Task: estimate the PBEsol at r2SCAN's lattice result for the complex formed by a silicon-on-gallium substitution and a zinc-on-gallium substitution (Si_{Ga}–Zn_{Ga}) in cubic GaP (Cs geometry, charge q = 0).
Answer: average distance between the defect Si and its 4 neighbouring P atoms in a supercell of 64 lattice sites sampled at a single k-point 2.291 Å